Simulation summary

the transition state of the gas-phase reaction Ru(EtCp)(dmpd) + Si(NH2)4 → Ru(NHSi(NH2)3)(dmpd) + EtCpH, singlet path; second reactant: a molecular model of an amino group; surface modeled: silicon nitride; EtCpH: 1-ethylcyclopentadiene, dmpd: 2,4-dimethylpentadienyl
functional: ωB97X-D3(BJ)
remark: another of the model's groups binds in the highest saddle, which may lie too low
Ru···C separation in the bond undergoing cleavage: 2.44 Å
Mayer bond order of the breaking Ru–C bond: 0.78
H···N separation in the bond undergoing cleavage: 1.41 Å
Mayer bond order of the breaking H–N bond: 0.29
length of the forming Ru–N bond: 2.14 Å
Ru–N Mayer bond order (forming bond): 0.47

amorphous ternary oxide containing indium and zinc in a mole ratio of 1 to 2, In atom (bonded to 5 O; 3.09 Å from the defect) at interstitial H (charge +1; as a hydroxyl; nearest metals Zn at 2.4 Å, Zn at 2.6 Å, Zn at 2.6 Å, Zn at 2.6 Å and Zn at 2.7 Å)
functional: LAK on r²SCAN geometries
remark: such values missed their lab check, which had only other elements; a learned potential made the glass; the structure isn't a minimum in HSE06
¹¹⁵In quadrupolar coupling constant C_Q: 163 MHz

gas-phase dissociative ionization e⁻ + Si(iBu)F2 → SiF2 + iBu⁺ (rearranged) + 2 e⁻
functional: B2GP-PLYP-D3(BJ)//ωB97X-D3(BJ)
remark: not checked against measurements
thermodynamic threshold energy at 0 K: 8.13 eV

amorphous SiO$_{2}$ with 4.1 OH/nm², reaction [C5H13O2Si]* + Ru(chd)(CO)3 → [C5H13O2Si]Ru(chd)(CO)2* + CO (Ru(chd)(CO)3 = tricarbonyl(1,3-cyclohexadiene)ruthenium) at a full inhibitor layer of trimethoxy(propyl)silane (bound by Si(nPr)(OMe)3 + H* → SiC5H13O2* + CH4O; 2.8 per nm²), less one molecule per cell,, 1.45 nm² surface unit cell
functional: r²SCAN+rVV10
remark: not checked against measurements; an unconfirmed saddle; one patch of a glass that a learned potential made; the slab has a lower form
E$_{TS}$ relative to the separated reactants: 1.15 eV
activation energy E$_{a}$ referenced to the adsorbed state: 1.86 eV

Rh-Al compound RhAl [Pm$\bar{3}$m], boron diffusing interstitially
functional: RPBE + harmonic transition-state theory on rescaled r²SCAN geometries and vibrations
remark: not checked against measurements; most of the impurity would be trapped at vacancies, so a measured diffusivity would be lower
log₁₀[D(100 °C)/(m² s⁻¹)]: -14.4
log₁₀[D(400 °C)/(m² s⁻¹)]: -10.8
log₁₀[D(800 °C)/(m² s⁻¹)]: -9.2
apparent activation energy of the diffusion coefficient at 400 °C: 0.59 eV
log10 of the diffusion pre-exponential factor D$_{0}$ (m²/s) at 400 °C: -6.4

Al(CH3CH(CH2)CH3)2(hfac) adsorbed on Al-terminated θ-CuAl2(001), hfac: hexafluoroacetylacetonate
functional: rev-vdW-DF2
vibrational zero-point energy change accompanying adsorption: -0.05 eV
q$_{Bader}$(ads): -1.90 e
ΔΦ upon adsorption (1 adsorbate per 1.83 nm²): 0.25 eV
maximum harmonic vibrational wavenumber of the adsorbate: 3082 cm⁻¹

4H-CSi, niobium on the carbon site (Nb$_{\mathrm{C}}$), Wyckoff 2a site, 4-fold coordinated by Si, mean neighbour distance 1.89 Å
functional: DD-RSH-CAM
d$_{NN}$(Nb–C) at q = +3: 2.23 Å
distance of the Nb atom from the lattice site, charge +3: 1.04 Å
d$_{NN}$(Nb–C) at q = +2: 2.28 Å
distance of the Nb atom from the lattice site, charge +2: 0.96 Å
d$_{NN}$(Nb–C) at q = +1: 2.28 Å
distance of the Nb atom from the lattice site, charge +1: 0.97 Å

scission of surface-bound CHCHCHC into surface-bound CHCHC and CH on Pt(111)
functional: r²SCAN+rVV10//rev-vdW-DF2
remark: not checked against measurements
reaction energy E$_{rxn}$, non-interacting separate adsorbates: -0.37 eV